Computed values

Task: estimate the PBE result for the point defect As_Ge in Al2GeSiY2 (C2/m, no. 12) (25% As).
Answer: cell length a 15.46 Å, unit cell dimension b 4.052 Å, cell length c 10.38 Å, average of the 9 shortest interatomic distances from the doping site 2.900 Å and ΔV/V (per-atom volumes) 0.007 %

Task: estimate the LDA result for a sheet of HfZrSe3Te (Pm) (2 layers).
Answer: work function φ 5.19 eV